orthorhombic strontium hafnium oxide [Pnma] was studied in GGA-PBEsol, where its a-axis length equals 5.766 Å, its b-axis lattice constant equals 8.114 Å, its cell length c equals 5.735 Å, its crystal density equals 7.775 g/cc and its ⟨d_NN⟩ equals 2.159 Å. As measured, SrHfO3 (Pnma) has a = 4.069 Å (perovskite, pseudocubic cell, on the paper's own axes) and a density of 7.6 g/cm³ (orthorhombic perovskite).